Computed values

Task: estimate the MACE-MPA-0 (machine-learned potential) result for ordered Mg<sub>0.4</sub>Zn<sub>0.6</sub>O (Cm).
Answer: lowest q = 0 optical phonon frequency ν<sub>opt</sub> (minus sign if imaginary) 105.0 cm⁻¹